DFT results

Calculations on As1 Hg1 Sr1 (P-6m2) with PET-OMAD-S (machine-learned potential) (remark: without LO-TO splitting) yield a highest optical phonon frequency at Γ of 149 cm-1. With DFT-PBEsol, we obtain for Ir1 Ni3 Ru4 (P2/m) (remark: without LO-TO splitting) a highest optical phonon frequency at Γ of 255 cm-1. With PET-OMat-S (machine-learned potential), we obtain for IrPtNi4Al6 (I4mm) (remark: without LO-TO splitting) a highest optical phonon frequency at Γ of 353 cm-1. With LDA+U, we obtain for Al1 Cr2 O6 Sc1 (R3) (remark: without LO-TO splitting) a highest optical phonon frequency at Γ of 683 cm-1. Calculations on Bi1 Ge1 In3 (P21/m) with DFT-PBEsol (remark: without LO-TO splitting) yield a highest optical phonon frequency at Γ of 148 cm-1. With MACE-MPA-0 (machine-learned potential), we obtain for Co2 Cu3 Pt2 (R3m) (remark: without LO-TO splitting) a highest optical phonon frequency at Γ of 233 cm-1. With PET-OMAD-S (machine-learned potential), we obtain for Hf3 N1 V1 (C2/m) (remark: without LO-TO splitting) a highest optical phonon frequency at Γ of 657 cm-1. With PET-OMat-S (machine-learned potential), we obtain for F1 Ni1 O3 Sr2 (P4/nmm) (remark: without LO-TO splitting) a highest optical phonon frequency at Γ of 543 cm-1. With DFT-r2SCAN, we obtain for La3NbO7 (Pnma) (-1.2% biaxial strain in the (100) plane) (remark: without LO-TO splitting) a highest optical phonon frequency at Γ of 814 cm-1. Calculations on Ag2 I4 Mg1 (Cmmm) with DFT-PBEsol (remark: without LO-TO splitting) yield a highest optical phonon frequency at Γ of 227 cm-1. Calculations on Cu2 Pd1 Sc2 (I4/mmm) with DFT-PBEsol (remark: without LO-TO splitting) yield a highest optical phonon frequency at Γ of 280 cm-1. With MACE-MPA-0 (machine-learned potential), we obtain for Au3NbTe4 (P-42m) (remark: without LO-TO splitting) a highest optical phonon frequency at Γ of 200 cm-1. With SevenNet-l3i5 (machine-learned potential), we obtain for K6AsBi (P-6m2) (remark: without LO-TO splitting) a highest optical phonon frequency at Γ of 122 cm-1. With PET-MAD-S 1.6 (machine-learned potential), we obtain for In2B2P3Sb (R3m) (remark: without LO-TO splitting) a highest optical phonon frequency at Γ of 739 cm-1. With DFT-PBEsol, we obtain for Co3 Ni2 Pt1 W2 (Pmm2) (remark: without LO-TO splitting) a highest optical phonon frequency at Γ of 276 cm-1. With PET-MAD-S 1.6+D3(BJ) (machine-learned potential), we obtain for Al3 Ga2 In1 P6 (R3) (remark: without LO-TO splitting) a highest optical phonon frequency at Γ of 433 cm-1. With PET-OMAD-S+D3(BJ) (machine-learned potential), we obtain for F4 O2 Os1 (P61) (biaxially strained by +0.5% in the (0001) plane) (remark: without LO-TO splitting) a highest optical phonon frequency at Γ of 1007 cm-1. Calculations on Cd1 Pb2 Se4 Sn1 (R-3m) with SevenNet-l3i5 (machine-learned potential) (remark: without LO-TO splitting) yield a highest optical phonon frequency at Γ of 161 cm-1. With PET-OMAD-S+D3(BJ) (machine-learned potential), we obtain for monoclinic CBr4 (at 4 gigapascals) (remark: without LO-TO splitting) a highest optical phonon frequency at Γ of 660 cm-1. With r²SCAN+D3(BJ), we obtain for C7H7N5O2S (P-1) (at 1.5 GPa) (remark: without LO-TO splitting) a highest optical phonon frequency at Γ of 3592 cm-1. Calculations on V2WNb2 (R-3m) with DFT-HSE06 (remark: without LO-TO splitting) yield a highest optical phonon frequency at Γ of 266 cm-1. Calculations on Al1 Li1 O6 Zr2 (Pmm2) with SevenNet-l3i5 (machine-learned potential) (remark: without LO-TO splitting) yield a highest optical phonon frequency at Γ of 784 cm-1. Calculations on Al1 Fe6 Ge2 (P-62m) with DFT-PBEsol (remark: without LO-TO splitting) yield a highest optical phonon frequency at Γ of 393 cm-1. With GFN1-xTB (tight binding), we obtain for Mo2 S8 Ta1 Ti1 (P-6m2) (remark: doubtful: it relaxed to a cell whose proportions differ from the given one's by over 8%; without LO-TO splitting) a highest optical phonon frequency at Γ of 402 cm-1.